| formula | space group | system | method | computed band gap [eV] |
|---|---|---|---|---|
| rhombohedral InSbSeTe2 | R3m | external pressure of 4 GPa | DFT (LDA) | 0.0 |
| rhombohedral MgCd2Hg2Te5 | R3m | - | DFT-r2SCAN | 0.4 |